DFT results

PBE predicts that ordered Sn$_{0.0625}$Si$_{0.4375}$Ge$_{0.5}$ [#8] ((100)-plane biaxial strain: +2.4%) (remark: doubtful: the gap is so narrow that the bands may be crossed or inverted) has a calculated bandgap of 0.09 eV. PET-OMat-S (machine-learned potential) predicts that In2GaAl2N5 [R3m] has a single-crystal elastic constant C44 of 70.05 GPa. r2SCAN gives AlIn$_2$P$_2$As [#8] a reciprocal of the direction-averaged inverse hole effective mass of 0.226 m_0. PET-MAD-S 1.6+D3(BJ) (machine-learned potential) predicts that ordered In$_{0.5}$Ga$_{0.5}$S$_{0.75}$Se$_{0.25}$ [#156] has an average volume per atom of 24.5 Å^3/atom. vdW-DF-C09 gives Pb$_2$Al$_2$Ba$_3$ [#71] a bulk modulus B of 34 GPa. r2SCAN gives WHf$_4$Si$_5$ [#166] a unit cell dimension a of 3.730 Å, a lattice constant c of 45.61 Å, a crystal density of 9.414 g/cm3 and a ⟨d$_{NN}$⟩ of 2.621 Å. MACE-MPA-0 (machine-learned potential) gives ordered Sn$_{0.2}$Si$_{0.8}$C [#44] an average volume per atom of 11.6 Å^3/atom. PBEsol gives NbTiCN [#123] a Debye temperature from elastic constants of 833.8 K. PBEsol gives ZnBeSeTe [#156] an effective mass of electrons of 0.21 m_0. r2SCAN+rVV10 gives ordered Sn$_{0.5}$Ge$_{0.5}$O [#129] (remark: doubtful: it includes the strain energy of another functional's geometry) an E$_{form}$ of -1.22 eV/atom. r2SCAN predicts that NaCl-type magnesium selenide has an average volume per atom of 20.5 Å^3/atom. PBE+U predicts that Ti$_3$Gd$_2$Rb$_2$O$_{10}$ [#139] has a maximum local spin moment of 6.840 Bohr magnetons.